Simulation summary

DFT (r2SCAN) predicts that BeGeP2 (space group I-42d) has a r2SCAN-BTE κl ∥ a at 300 K of 66.55 W m-1 K-1, a b-axis lattice thermal conductivity at 300 K from the Boltzmann transport equation with r2SCAN of 66.55 W m-1 K-1, a c-axis κ_lat at 300 K from first-principles Boltzmann transport (r²SCAN) of 70.09 W m-1 K-1, a mean free path above which phonons carry half of the heat at 300 K (Boltzmann transport, r²SCAN) of 521.5 nm, an isotopically pure average lattice thermal conductivity at 300 K (r2SCAN, BTE) of 80.90 W m-1 K-1 and a r2SCAN BTE 4ph share of heat-carrying phonon scattering at T = 300 K of 5.2 %.
DFT (r2SCAN) gives pyrite-type PtP2 (space group Pa-3) a crystal density of 9.10 g/cc, an energy relative to competing phases of -352 meV atom⁻¹ and a cohesive energy Ec of 4.94 eV atom⁻¹. In experiments on it, the density is 9.245 g/cm³ (x-ray).
DFT (r2SCAN) gives Nd4Sb3 (space group I-43d) a phonon-limited resistivity at 300 K along the most conductive direction (r2SCAN) of 140.61 micro-ohm cm.
r2SCAN+rVV10 predicts that the (110) ZrPtSn surface (space group #216) has a surface formation energy of 2.15 J/m^2.
hybrid DFT (HSE06) predicts that huntite-type PrGa3(BO3)4 (remark: 4f levels left out) has a calculated energy gap of 6.60 eV.
Boltzmann equation in the hybrid HSE06, with Li's mass set to 1 predicts that LiSbO3 (space group #52) (temperature: 300, mass of: Li, mass: 1.0) has an average κL at 300 K (HSE06 BTE, one element's mass modified) of 8.00 W m-1 K-1, a lattice thermal conductivity along the most conductive direction at 300 K from the Boltzmann transport equation (HSE06, atomic mass of one element changed) of 8.89 W m-1 K-1, a smallest eigenvalue of κ_lat (HSE06, phonon BTE, T = 300 K, one element's mass altered) of 7.46 W m-1 K-1, a κL,max/κL,min at 300 K (HSE06 phonon BTE, mass of one element altered) of 1.19, an average isotopically pure lattice thermal conductivity at 300 K (BTE, HSE06, atomic mass of one element changed) of 8.04 W m-1 K-1 and a mean relative phonon linewidth at 300 K (BTE, HSE06, one element's mass changed) of 3.56 %.
r2SCAN+rVV10 gives Li3Zn2Sn4 (space group #194) a crystal density of 5.42 g/cc, an energy relative to competing phases of -12 meV atom⁻¹, a cohesive energy Ec of 2.74 eV atom⁻¹ and an electronic DOS g(EF) of 0.19 per eV per atom.
a photodiode's simulation (drift-diffusion, with HSE06's gap and AMSET on r2SCAN's bands) gives Ba3Lu4O9 (space group #146) (remark: for evenly absorbed light, since the calculation absorbs none) a bandwidth (BW) as a photodiode of 0.13 GHz and a saturation photocurrent density of 80.8 A/cm².